DFT results

| crystal | space group | method | remark | result |
|---|---|---|---|---|
| Ti3RhN (130) | #63 | r2SCAN | - | WF 4.16 eV |
| MnRh5Zn6 | #71 | r2SCAN | - | largest atomic magnetic moment 4.02 μB; magnetization 0.00 T; abs(P(E_F)) 0.00 %; energetic preference for ferromagnetism over the lowest-lying alternative ordering -52 meV per magnetic atom |
| Zn3BeO4 | #121 | an optimally tuned hybrid (PBE-based, with a spin-orbit correction) | - | calculated E_g,dir − E_g,fund (OT hybrid functional) 0.00 eV |
| NaGdCl4 | #2 | r2SCAN | - | V/N 25.7 Å^3/atom |
| HfS2 | #227 | r2SCAN | - | ΔH_f -1.79 eV atom⁻¹ |
| Y12Cu5In (110) | #71 | r2SCAN | perhaps lowered by a distortion | surface energy 1.13 J/m^2 |
| tetragonal SrWO4 | - | HSE06 | - | calculated minimum direct energy gap 6.06 eV; calculated E_gap with SO coupling 6.02 eV |
| Sc2SiAs | #63 | r2SCAN | - | theoretical density 4.12 g/cm³; energy above the convex hull of competing phases 31 meV atom⁻¹; cohesive energy of the solid 5.10 eV atom⁻¹; electronic DOS g(E_F) 0.30 per eV per atom |
| MnRh (100) | #221 | r2SCAN | - | surface energy 2.15 J/m^2 |
| Sr3Al2O6 (010) | #14 | r2SCAN+rVV10 | - | ionisation energy I at the semilocal level 4.39 eV; electron affinity (semilocal DFT) 0.85 eV |
| BaCuSe2 | #14 | r2SCAN+rVV10 | - | theoretical density 6.00 g/cm³; energy above the convex hull of competing phases 100 meV atom⁻¹; cohesive energy of the solid 4.16 eV atom⁻¹ |
| Cu2MgSnSe4 | #82 | r2SCAN | - | ΔH_f -0.61 eV atom⁻¹ |
| Rh3Ge2Si | #1 | RPBE | +0.15 eV on another face | ΔE_H (RPBE) -0.10 eV |
| Sr4In6O13 | #45 | HSE06 | - | calculated energy band gap 1.85 eV |
| Cu2BeSiTe4 (102) | #121 | the study of adsorption in HSE06+D4 (starting from r2SCAN+rVV10's structures) | at this coverage | adsorption energy of oxygen from HSE06 with the D4 dispersion correction 0.42 eV |
| InSiTe3 | #162 | vdW-DF-cx | - | ΔH_f -0.18 eV atom⁻¹ |